ordered HfTe₀.₅Se₁.₅ in P3̄m1 / r²SCAN+rVV10 / states at Fermi level with spin-orbit coupling: 0.006 per eV per atom
PtAlSe₄ in P2/m / r²SCAN+rVV10 / states at Fermi level with spin-orbit coupling: 0.17 per eV per atom
HfTi₄N₄ in I4/m / r²SCAN / states at Fermi level with spin-orbit coupling: 0.48 per eV per atom / cohesive energy with spin-orbit coupling: 6.63 eV/atom
double perovskite Sr₂MnReO₆ / r²SCAN / states at Fermi level with spin-orbit coupling: 0.22 per eV per atom
GaBi in P4/nmm / r²SCAN+rVV10 / states at Fermi level with spin-orbit coupling: 0.45 per eV per atom
Sc₆As₅Te in C2/m / r²SCAN / states at Fermi level with spin-orbit coupling: 0.20 per eV per atom
Ge2TeSe in Pm / r²SCAN+rVV10 / states at Fermi level with spin-orbit coupling: 0.004 per eV per atom
Hf₄NbC₅ in R3̄m / r²SCAN / states at Fermi level with spin-orbit coupling: 0.22 per eV per atom / cohesive energy with spin-orbit coupling: 7.86 eV/atom